{"formula": "Y4Au3Al", "sg": "Pmm2", "case": "Cu substituting for Au (site 1 of 3), 1 in 12", "xc": "hybrid DFT (HSE06)", "near-Fermi-level density of states (DOS, window half-width ≈ 0.4 eV) [states/eV per atom]": 0.638}
{"formula": "HfRuPdGa intermetallic", "sg": "I-4m2, no. 119", "case": "substitutional titanium impurity at the hafnium site, 1 out of 8", "xc": "DFT (r2SCAN)", "near-Fermi-level density of states (DOS, window half-width ≈ 0.4 eV) [states/eV per atom]": 0.300}
{"formula": "YNb2Fe2 intermetallic", "sg": "I4/mmm, no. 139", "case": "neutral nitrogen in an interstitial position, 25-atom host supercell", "xc": "r2SCAN+rVV10", "near-Fermi-level density of states (DOS, window half-width ≈ 0.4 eV) [states/eV per atom]": 0.699}
{"formula": "tin silicide (SnSi5)", "sg": "P3m1, no. 156", "case": "substitutional arsenic impurity at the silicon site (site 5 of 10), 1 out of 30", "xc": "hybrid DFT (HSE06)", "near-Fermi-level density of states (DOS, window half-width ≈ 0.4 eV) [states/eV per atom]": 0.113}
{"formula": "Pd4AuIn3 intermetallic", "sg": "P4/mmm, no. 123", "case": "neutral gold on the indium site (site 2 of 3), 32-atom host supercell", "xc": "hybrid DFT (HSE06)", "near-Fermi-level density of states (DOS, window half-width ≈ 0.4 eV) [states/eV per atom]": 0.293}
{"formula": "Ba3Pd7In2", "sg": "C2/m", "xc": "DFT (r2SCAN)", "near-Fermi-level density of states (DOS, window half-width ≈ 0.4 eV) [states/eV per atom]": 0.418}
{"formula": "NbWMoS6", "sg": "P3m1", "case": "neutral S-on-W antisite, 36-atom cell", "xc": "r2SCAN+SOC", "near-Fermi-level density of states (DOS, window half-width ≈ 0.4 eV) [states/eV per atom]": 0.351}
{"formula": "zirconium platinum silicide (ZrPtSi)", "sg": "P63mc, no. 186", "case": "substitutional iron impurity at the platinum site, 1 out of 12", "xc": "hybrid DFT (HSE06)", "near-Fermi-level density of states (DOS, window half-width ≈ 0.4 eV) [states/eV per atom]": 0.201}
{"formula": "B2 RuV", "sg": "Pm-3m, no. 221", "case": "substitutional silver impurity at the vanadium site, 1 out of 16", "xc": "mBEEF", "near-Fermi-level density of states (DOS, window half-width ≈ 0.4 eV) [states/eV per atom]": 1.197}
{"formula": "Ta3Ti3C4Si2", "sg": "P-3m1, no. 164", "case": "neutral nitrogen in an interstitial position, 48-atom host supercell", "xc": "hybrid DFT (HSE06)", "near-Fermi-level density of states (DOS, window half-width ≈ 0.4 eV) [states/eV per atom]": 0.263}
{"formula": "titanium tin niobium sulfide (TiSn3NbS10)", "sg": "P3m1, no. 156", "case": "neutral tin vacancy (site 1 of 3), 45-atom host supercell", "xc": "DFT (r2SCAN)", "near-Fermi-level density of states (DOS, window half-width ≈ 0.4 eV) [states/eV per atom]": 0.419}
{"formula": "Sc5SbBi4", "sg": "Immm, no. 71", "case": "neutral bismuth vacancy (site 1 of 2), 30-atom host supercell", "xc": "hybrid DFT (HSE06)", "near-Fermi-level density of states (DOS, window half-width ≈ 0.4 eV) [states/eV per atom]": 0.204}
{"formula": "Ca2Ni3CuSi2", "sg": "P3m1", "case": "neutral Si-on-Cu antisite, 32-atom cell", "xc": "r2SCAN+rVV10", "near-Fermi-level density of states (DOS, window half-width ≈ 0.4 eV) [states/eV per atom]": 0.459}
{"formula": "La3AlO", "sg": "Pm-3m", "xc": "r2SCAN+SOC", "near-Fermi-level density of states (DOS, window half-width ≈ 0.4 eV) [states/eV per atom]": 0.649}
{"formula": "Ca2CoNiN2", "sg": "Pmmm", "case": "neutral He interstitial, 24-atom cell", "xc": "EV93", "remark": "doubtful: the cells may be in different spin or electronic states, so their differences needn't come from the stated change", "near-Fermi-level density of states (DOS, window half-width ≈ 0.4 eV) [states/eV per atom]": 0.567}
{"formula": "Ti6Cr2C3N5", "sg": "P1", "xc": "DFT (r2SCAN)", "near-Fermi-level density of states (DOS, window half-width ≈ 0.4 eV) [states/eV per atom]": 0.248, "near-EF spin polarization [%]": -30.65, "largest atomic spin magnetic moment [Bohr magnetons]": 2.225}
{"formula": "TaWMo2Se8", "sg": "Imm2", "xc": "r2SCAN+D3(BJ)-ATM", "near-Fermi-level density of states (DOS, window half-width ≈ 0.4 eV) [states/eV per atom]": 0.250}
{"formula": "Fe2RhAu intermetallic", "sg": "P4/mmm, no. 123", "case": "substitutional silver impurity at the gold site, 1 out of 8", "xc": "vdW-DF2", "near-Fermi-level density of states (DOS, window half-width ≈ 0.4 eV) [states/eV per atom]": 0.916, "near-EF spin polarization [%]": -35.63, "cell spin magnetic moment [Bohr magnetons]": 51.46, "largest atomic spin magnetic moment [Bohr magnetons]": 2.792}
{"formula": "VPd5As", "sg": "P4/mmm", "xc": "hybrid DFT (HSE06)", "near-Fermi-level density of states (DOS, window half-width ≈ 0.4 eV) [states/eV per atom]": 0.251, "near-EF spin polarization [%]": 34.27, "largest atomic spin magnetic moment [Bohr magnetons]": 2.022}
{"formula": "Mo2TiSi2C5", "sg": "R3m, no. 160", "xc": "DFT (PBEsol)", "near-Fermi-level density of states (DOS, window half-width ≈ 0.4 eV) [states/eV per atom]": 0.379}
{"formula": "Ca2PdAl3", "sg": "P63/mmc", "case": "Sr substituting for Ca, 1 in 12", "xc": "rev-vdW-DF2", "near-Fermi-level density of states (DOS, window half-width ≈ 0.4 eV) [states/eV per atom]": 0.428}
{"formula": "hafnium tantalum aluminum carbide (HfTa2AlC2)", "sg": "P63/mmc, no. 194", "xc": "DFT (r2SCAN)", "near-Fermi-level density of states (DOS, window half-width ≈ 0.4 eV) [states/eV per atom]": 0.261}
{"formula": "AuNiBi intermetallic", "sg": "F-43m, no. 216", "case": "neutral gold on the bismuth site, 24-atom host supercell", "xc": "DFT-LDA", "near-Fermi-level density of states (DOS, window half-width ≈ 0.4 eV) [states/eV per atom]": 0.591}
{"formula": "Ti2Ni2Zn3 intermetallic", "sg": "R-3m, no. 166", "xc": "DFT (PBEsol)", "near-Fermi-level density of states (DOS, window half-width ≈ 0.4 eV) [states/eV per atom]": 0.510}
{"formula": "stage-2 lithiated graphite (LiC12)", "xc": "rev-vdW-DF2", "near-Fermi-level density of states (DOS, window half-width ≈ 0.4 eV) [states/eV per atom]": 0.127}
{"formula": "YScCu intermetallic", "sg": "P31m, no. 157", "case": "neutral yttrium vacancy, 27-atom host supercell", "xc": "HISS", "near-Fermi-level density of states (DOS, window half-width ≈ 0.4 eV) [states/eV per atom]": 0.582}
{"formula": "barium strontium magnesium oxide (Ba2SrMgO)", "sg": "P4/mmm, no. 123", "case": "neutral magnesium vacancy, 30-atom host supercell", "xc": "DFT-LDA", "near-Fermi-level density of states (DOS, window half-width ≈ 0.4 eV) [states/eV per atom]": 0.768}
{"formula": "In5NP2Sb2", "sg": "Cm, no. 8", "xc": "TM", "near-Fermi-level density of states (DOS, window half-width ≈ 0.4 eV) [states/eV per atom]": 0.118}
{"formula": "Co3Pt2Pd2Ni intermetallic", "sg": "P-4m2, no. 115", "case": "substitutional copper impurity at the cobalt site (site 3 of 3), 1 out of 12", "xc": "r2SCAN+rVV10", "near-Fermi-level density of states (DOS, window half-width ≈ 0.4 eV) [states/eV per atom]": 0.854, "near-EF spin polarization [%]": -65.09, "cell spin magnetic moment [Bohr magnetons]": 32.76, "largest atomic spin magnetic moment [Bohr magnetons]": 2.295}
{"formula": "WTaS2Te2", "sg": "P-6m2, no. 187", "case": "substitutional antimony impurity at the tellurium site, 1 out of 8", "xc": "rVV10", "near-Fermi-level density of states (DOS, window half-width ≈ 0.4 eV) [states/eV per atom]": 0.565}
{"formula": "tantalum titanium tin sulfide (TaTi2SnS8)", "sg": "C2/m, no. 12", "xc": "DFT (r2SCAN)", "near-Fermi-level density of states (DOS, window half-width ≈ 0.4 eV) [states/eV per atom]": 0.357}
{"formula": "MgZrPdCu", "sg": "F-43m", "case": "neutral Mg-on-Pd antisite, 32-atom cell", "xc": "DFT (PBEsol)", "near-Fermi-level density of states (DOS, window half-width ≈ 0.4 eV) [states/eV per atom]": 0.628}